{"formula": "m-hafnium oxide", "case": "K_{Hf} center", "xc": "DFT-r2SCAN", "remark": "this charge state isn't settled", "shortest K–O separation, defect charge +1 [Å]": 2.32, "displacement of K from the lattice site in charge state +1 [Å]": 0.92, "shortest K–O separation, defect charge -1 [Å]": 2.32, "displacement of K from the lattice site in charge state -1 [Å]": 0.20, "shortest K–O separation, defect charge -2 [Å]": 2.32, "displacement of K from the lattice site in charge state -2 [Å]": 0.19}